Task: estimate the hybrid DFT (HSE06) result for oxygen-deficient wurtzite Zn₀.₆₇Mg₀.₃₃O (2.08% of O sites vacant, no charge compensation) (no applied stress, one SQS realization with cell contents Zn₃₂Mg₁₆O₄₇) (remark: not checked against measurements).
Answer: electromechanical coupling coefficient k_t² 9.9 %

Q: What does PBEsol on r2SCAN geometries give for an interstitial Zn atom in amorphous SiOC with 9% C and no H (charge state 0, averaged over cells) (remark: not checked against measurements; the glass is a bond-switching model; a lower path may be missing)?
A: The barrier for 10 Å migration out of its deepest site is 1.35 eV.

Task: estimate the ωB97M-V//ωB97X-D3(BJ) result for the gas-phase dissociative electron attachment e⁻ + TiCp2Me → TiCpMe + Cp⁻ (remark: not checked against measurements).
Answer: thermodynamic threshold energy at 0 K 2.12 eV

Task: estimate the optB88-vdW//r2SCAN+rVV10 result for the reaction RuO4 → RuO3* + O* at a full inhibitor layer of aniline (bound by aniline → C6H6N* + ½ H2; 5.4 per nm²) on Cu (111), bare (supercell area of 1.48 nm²) (remark: not checked against measurements; the top may be a constrained point on the way into the layer).
Answer: transition-state energy relative to the separated reactants 3.21 eV and shift of the transition-state energy by the inhibitor, inhibited less uninhibited surface, each at its best site 5.11 eV

Q: What does PBEsol ΔSCF on r2SCAN+rVV10 geometries give for a Zn atom (bonded to 2 C, and to 3 Mo of the surface) of intact adsorbed ZnEt2 on Mo(110) with half a monolayer of O adsorbed at three-fold hollows in a (2×1) pattern (at a coverage of 0.89/nm²) (remark: its lab check passed, but had no case like this; its calibration, in a metal, may not carry over; at best metastable, as a reacted form is lower)?
A: The BE(Zn 2p3/2) relative to the Fermi edge with single-line experimental calibration is 1021.22 eV.

Q: What does DFT (r2SCAN) give for an In atom (with a share of the trapped electrons; neighbours O at 2.14, 2.16, 2.20 and 2.42 Å; nearest metal In at 2.80 Å; 2.84 Å from the defect) at interstitial H (charge -1; as a hydroxyl; nearest metals In at 2.5 Å, In at 2.8 Å, In at 2.8 Å, In at 3.1 Å and In at 3.4 Å) in non-crystalline In-Zn oxide of metal composition In:Zn = 2:1 (remark: such values missed their lab check, which had only other elements; a learned potential made the glass; metals trap two of the electrons, and in HSE06 such forms are almost never as stable as charge +1; includes a lasting rearrangement of the glass)?
A: The ¹¹⁵In nuclear quadrupole coupling constant (C_Q) is -316 MHz and the quadrupole asymmetry parameter η is 0.07.

Q: What does PW6B95-D3(BJ)//ωB97X-D3(BJ) give for the gas-phase ligand exchange Ir(CH2CHCHCH2)Cp + AlH3 → IrH(CH2CHCHCH2) + AlH2Cp (remark: not checked against measurements; one step's saddle wasn't found in DFT)?
A: The singlet TS enthalpy at 298 K with respect to the isolated reactants (step 1 of 2) is 24.4 kJ mol⁻¹.

Q: What does r2SCAN+rVV10 give for the NiAl(110) surface carrying 13.0 adsorbed fluorine atoms per nm², with no adsorbates beforehand (cell area 0.92 nm²) (remark: a rebuilt layer, which a real surface needn't reach)?
A: The mean Bader charge of added F bonded to 2 Al is -0.93 e and the d(F-Al), mean for added F bonded to 2 Al is 1.848 angstrom.

Task: estimate the RPBE ΔSCF on r2SCAN+rVV10 geometries result for a C atom (in C6H5S; bonded to 2 C and S, and to Ru of the surface) of reacted PhSH (split into C6H5S (on Ru) and H (on Ru)) on bare (0001)-oriented ruthenium surface (at a coverage of 0.99/nm²) (remark: its lab check passed, but had no case like this; other products may be lower).
Answer: BE(C 1s) relative to the Fermi edge with single-line experimental calibration 284.66 eV

Task: estimate the PBE0-D3(BJ)/SMD//B3LYP-D4 result for the splitting of the Si–N linkage of Si(OSiH₃)₂(NH₂)-NHSiH₃ (a molecular model of silicon oxynitride) by HF acting with the H₃O⁺ cation in aqueous media (reactants plus 3 explicit H2O, preformed etchant complex conc. 1 M, associative mechanism) (remark: this method missed its lab check; the change with temperature is unreliable; probably overstates the barrier, as another protonated group would leave first; another path, with a much lower barrier, may be taken instead; ωB97M-V's Si-N barriers are far below those from measured etch rates).
Answer: lg(k/s⁻¹) per bond from Eyring theory at 80 °C and c(preassociated etchant) = 1 mol/L 8.3

Q: What does r2SCAN+rVV10 give for hexafluoroacetylacetone (enol) adsorbed on diamond(100)-(2×1), with one H on each dimer atom (coverage 0.99 per nm², intact)?
A: The substrate deformation energy E_def,sub is 0.00 eV, the distortion energy of the adsorbate, E_dist,ads is 0.02 eV, the interaction energy of the deformed adsorbate and surface is -0.56 eV and the nonlocal dispersion contribution to the adsorption energy is -0.46 eV.

Task: estimate the rev-vdW-DF2 result for an adsorbed H atom on the Al-terminated RuAl(100) surface precovered with 14.9 F atoms/nm² (A = 1.07 nm²) (remark: the surface itself rearranges).
Answer: adsorbate net charge from Bader charge analysis -0.46 e, ΔWF on adsorption 0.13 eV and highest harmonic wavenumber of the adsorbate 1169 1/cm